Simulation summary

* gas-phase oxygen transfer Rh(acac)(cod) + N2O → RhO(acac)(cod) + N2, acac: acetylacetonate, cod: 1,5-cyclooctadiene: ωB97X-D3(BJ) entropy of activation at 298 K and 1 bar relative to the separated reactants on the triplet path -133.3 J/(mol K), zero-point energy contribution to the activation enthalpy relative to the separated reactants on the triplet pathway -6.7 kJ mol⁻¹
* (001)Si/Si4O5N2 structure, Si atom (bonded to 1 F at 1.58 Å, 2 O at 1.64 to 1.66 Å and 1 N at 1.76 Å; bonded to the added F; 2.4 Å into the amorphous Si4O5N2 from the interface) at an O vacancy with added F (charge -1; 2.1 Å into the amorphous Si4O5N2 from the interface) in a stack: PBEsol ΔSCF on HSE06 geometries (remark: atoms' shifts narrowly missed their lab check; one small model of the interface; the frozen core made Si's shifts 12% too large in test molecules) Si 2p binding energy shift with respect to the same atom without the defect -0.12 eV, initial-state component of the Si 2p CLS vs. the same atom in the defect-free cell -0.09 eV, final-state relaxation contribution to the Si 2p BE shift vs. the same atom with no defect -0.03 eV
* hydroxylated α-Al2O3(0001) surface with 15.3 bridging OH groups per nm², Cl atom (in Cl2Si; bonded to Si; accepting an H bond from O; Cl-Si 2.19 Å) of the adsorbed product of the step O-H* + O-SiCl3* → (O)2SiCl2* + HCl (earlier: SiCl4 binds at O-H and loses Cl as HCl), coverage 0.73 per nm²: PBEsol ΔSCF on r²SCAN+rVV10 geometries (remark: its lab check passed, but had no case like this; the product may have lower forms) Cl 2p3/2 binding energy (referenced to the vacuum level of the adsorbate-free surface, calibrated to one measured line) 203.42 eV
* Si0.5Ge0.5(100)-(2×1), with one H on each dimer atom, then modified (added HCl: 4.9 per nm²), recoil ejection of H from the surface, kick along the outward normal to the H atom, which has 1 H-Ge bond to the surface and lies 1.98 Å below the highest atom, 1.22 nm² cell at 0 K, one trajectory after a recoil of 3.443 eV: r²SCAN molecular dynamics potential energy change at 41.34 fs 3.22 eV
* Ir (Fm-3m), randomly placed Zn atoms on Ir sites, 2.9 per 100 lattice sites, atoms at rest, averaged over directions: PBEsol + Kubo-Greenwood residual (zero-temperature) resistivity 11.3 μΩ·cm, ratio of residual resistivity ρ0 to defect content 3.9 μΩ cm per % of sites
* reaction Ru(tmm)(CO)3* → Ru(tmm)(CO)2* + CO* on Al-terminated RuAl(100) precovered with 6.2 CH3 per nm², 1.61 nm² cell, tmm: trimethylenemethane: harmonic transition-state theory on optB88-vdW//rev-vdW-DF2 (remark: the same calculation in rev-vdW-DF2 missed its lab check on clean surfaces' barriers; DFT didn't follow the whole path; may be too fast, as any rise to the separated fragments isn't counted) base-10 logarithm of the forward reaction rate constant in s⁻¹ at 200 °C -5.5, base-10 logarithm of the forward reaction rate constant in s⁻¹ at 300 °C -2.8, base-10 logarithm of the forward reaction rate constant in s⁻¹ at 400 °C -0.8, log10(reaction probability per collision from the gas) at 300 °C, site blocking by the layer ignored -13.7
* rhombohedral Bi2Se3 (R-3m), interstitial Mg: HSE06 + a hydrogenic model with r²SCAN's band mass (remark: a lower state may be missing; spin-orbit coupling matters here, and is left out; this method missed its lab check) (+2/+1) charge transition level above the VBM 0.84 eV, (+2/+1) charge transition level below the CBM 0.00 eV, (+1/0) charge transition level above the VBM 0.84 eV, (+1/0) charge transition level below the CBM 0.00 eV
* AlN, Sc_Al-H_i complex, net spin 0 μB at charge +1 and 1 μB at charge 0, in a metastable form at charge +1: DFT-r2SCAN (remark: one charge is never the lowest (negative U); this method missed its lab check) (+1/0) charge transition level above the VBM 3.11 eV, (+1/0) charge transition level below the CBM 1.80 eV
* Ge–H bond of the SiGe model cluster GeH2(SiH3)–H oxidized by aqueous H2O2 in the presence of F⁻, 3 further explicit waters, etchant at 1 mol/L, its parts already together, one-step oxidation: ωB97M-V/SMD//B3LYP-D4 (remark: this method missed its lab check; B3LYP-D4 and ωB97M-V disagree, so the saddle may be misplaced; probably too high, as this functional overestimates saddles with a long O-O bond; ωB97M-V's barriers for Ge and SiGe are far above those from measured etch rates) free energy of activation ΔG_act (25 °C, max. rise from reactants or any prior minimum) 164.9 kJ mol⁻¹, lg(k/s⁻¹) per bond from Eyring theory at 25 °C and c(preassociated etchant) = 1 mol/L -16.1
* step CH3CH(CH3)OH* → CH3CH(CH3)O* + H* on TMM-precovered Ru(0001) (2.9 TMM/nm²), 1.02 nm² cell, tmm: trimethylenemethane: optB88-vdW//rev-vdW-DF2 (remark: the same calculation in rev-vdW-DF2 missed its lab check on clean surfaces' barriers) ETS − EIS, with the adsorbed reactant as initial state 1.06 eV, apparent activation barrier, referenced to the gas-phase reactant 0.61 eV
* VN (P-6m2, no. 187), Ir_V, rich limits set by the pure elements or spontaneous vacancies, ignoring other compounds: RPBE on r²SCAN geometries (remark: not checked against measurements) defect formation energy of dissolved Ir, V-rich chemical potentials, bulk Ir reference 4.90 eV, defect formation energy of dissolved Ir, N-rich chemical potentials, bulk Ir reference 2.95 eV
* m-ZrO2, N_O-Ta_Zr complex, in its lowest form at each charge: DD-r²SCAN (remark: the pair may not be bound; the supercell may bias an open shell's anisotropy; not checked against measurements) sensitivity of the defect formation energy to biaxial tensile strain in the (001) plane, charge state +3, electron chemical potential at the VBM 80 meV/%, strain derivative of the defect formation energy under uniaxial tension along [100], charge state +3, Fermi level at the VBM 59 meV/%
* organosilicate glass (SiCOH) with CH3/Si = 1/3 (Si30C10O55H30 model), reaction Si-CH3 + CH3OH → Si-OCH3 + CH4 of one molecule with one Si-CH3 bond, at one 1.83 Å bond picked as typical, with the attacked Si bonded to O at 1.61, O at 1.62, O at 1.64 and C at 1.83 Å, and the leaving C to 3 H and 1 Si at angles of 110°, 111° and 112° to the bond: r²SCAN+rVV10 (remark: barely checked against measurements; the glass is a bond-switching model; probably about 0.2 eV too low, to judge by coupled cluster on molecules) E(TS) − E(free molecule) − E(empty glass) 1.50 eV, activation energy Ea from the lowest-energy pre-reaction state at the bond 1.74 eV
* amorphous InGaZnO4, O atom (bonded to 1 In and 2 Ga; to 1 In and 3 Ga without the defect; 2.06 Å from the defect) at an O vacancy holding one H (charge -1; as H on metal; the missing O was bonded to 2 Ga and 1 Zn; nearest metals Ga at 1.4 Å, Zn at 1.9 Å, Ga at 2.3 Å, Ga at 3.0 Å and Zn at 3.4 Å): DFT-r2SCAN (remark: not checked against measurements; a learned potential made the glass; it may ionize in a larger cell; metals trap two of the electrons, and in HSE06 such forms are almost never as stable as charge +1; without the cell's charged background, about 0.2 eV higher per unit of positive charge; with the core hole its sign may differ) ΔEB(O 1s, initial state) with respect to the pristine-film O average -0.36 eV, O 1s binding energy shift in the initial-state approximation, relative to the same atom without the defect -0.10 eV
* the reaction SiH2I2* → SiH2I* + I* on Si-terminated IrSi(011) (axes b < a < c) precovered with 8.9 Cl per nm², 1.57 nm² cell: r²SCAN+rVV10//rev-vdW-DF2 (remark: the same calculation in rev-vdW-DF2 missed its lab check on clean surfaces' barriers; DFT didn't follow the whole path; it binds differently on the clean surface; the clean surface's value is doubtful) ΔEa,app (covered − clean), with gas-phase reference states 0.72 eV
* aqueous etch step in which water breaks the Si-O bond of the Al-silicate cluster Si(OH)3-OAl(OH)2(H2O) with the aid of H3PO4, 3 further explicit waters, etchant at 1 mol/L, associative path: r²SCAN-D4/SMD//B3LYP-D4 (remark: this method missed its lab check; the change with temperature is unreliable; the metal has fewer neighbors than in many solids, so may react far more easily than its film; the metal may hold too few waters; forms with a further bridge, which can be much lower, were left out) decadic logarithm of the Eyring–Polanyi rate per bond in s⁻¹ at 80 °C with etchant at 1 mol dm⁻³ 1.2
* conversion of adsorbed CHC(O)CHCC and adsorbed oxygen into adsorbed CCCHC(C)O and adsorbed OH on Rh(100): optB88-vdW//rev-vdW-DF2 (remark: not checked against measurements) ΔrE for separately adsorbed species 0.01 eV
* alpha-cristobalite SiO2 (101) surface carrying 4.9 × 10¹⁴ single silanols/cm², band of the O-H stretch of weakly hydrogen-bonded OH bonded to Si (the lower in wavenumber of 2 such; 2 modes per cell) at the reacting site before the step O-H* + SiMe3Cl → O-SiMe2Cl* + CH4, 1.6 nm² cell: rev-vdW-DF2 (remark: such values missed their lab check in r2SCAN+rVV10) mean harmonic wavenumber weighted by IR intensity 3539 cm-1
* HfZrO4 (Pc, no. 7), Ga_Hf-La_Zr complex, polar orthorhombic phase, Hf and Zr in alternate (001) planes, charge -1, spin 1/2, about C1 symmetry, nucleus: Zr with 7 O at 2.05 to 2.30 Å, 2.15 Å from the atom with the most spin: DD-PBE0 on HSE06 geometries (remark: this charge is never the stable one) ⁹¹Zr nuclear quadrupole coupling constant (NQCC) 36.2 MHz, local spin population from Voronoi analysis -0.018 electrons
* the aqueous cleavage of the Si-Si bond of Si(OH)2-Si on an edge of a ten-atom cage cut from silicon and capped with H, as on a (100) face (a cluster model of silicon) by HF with H3O⁺, 3 further explicit waters, etchant at 1 mol/L, its parts already together, associative path: PBE0-D3(BJ)/SMD//B3LYP-D4 (remark: this method missed its lab check; a lower path may exist) free energy of activation ΔG_act (25 °C, max. rise from reactants or any prior minimum) 87.5 kJ mol⁻¹, lg(k/s⁻¹) per bond from Eyring theory at 25 °C and c(preassociated etchant) = 1 mol/L -2.5
* regular O atom (as a self-trapping site) near the interface of amorphous Al2O3 on amorphous InGaZn4O7, 3.0 Å into the amorphous Al2O3 from interface 1, at a site bonded to 2 Al: HISS (remark: one site in one model; shallow levels aren't counted) equilibrium charge state for EF = E_VBM of a-InGaZn4O7 1 e, stable charge state with the Fermi level at the conduction band minimum of a-InGaZn4O7 0.00 e
* 4H-SiC, Ru_Si, on the hexagonal site of Si, net spin 1 μB at charge +1 and 0 μB at charge 0: HSE06 + one-dimensional multiphonon theory (remark: such values missed their lab check badly, and real capture can be far faster) hole capture cross-section σp at 300 K via direct multiphonon emission, defect charge q = 0 before capture 6.8e-19 cm², hole capture cross-section σp at 150 K via direct multiphonon emission, defect charge q = 0 before capture 8.5e-19 cm², hole capture cross-section σp at 450 K via direct multiphonon emission, defect charge q = 0 before capture 7.2e-19 cm², direct multiphonon hole capture coefficient at 300 K for the defect in charge state 0 6.3e-12 cm³/s, activation energy of the hole capture cross section near 300 K for charge state 0 0.00 eV
* zinc blende BN, O_N-S_N complex, in its lowest form at each charge: DFT-r2SCAN (remark: the pair may not be bound; not checked against measurements) (+2/0) charge transition level above the VBM 3.78 eV, pressure derivative of the (+2/0) level position above the valence-band maximum 9 meV/GPa, pressure coefficient of the depth of the (+2/0) charge transition level below the conduction band edge -5 meV/GPa
* the gas-phase reaction Hf(NEtMe)(OMe)3 → Hf(NHMe)(OMe)3 + C2H4: PBE0-D3(BJ) (remark: not checked against measurements) ΔS‡ (298 K, 1 bar), one step -2 J/(mol K)